Simulation summary

ordered CdSe0.75S0.25 in P-43m / Stillinger-Weber (force field) / ΔH_mix relative to CdS (F-43m) and CdSe (F-43m) 3.546 meV/atom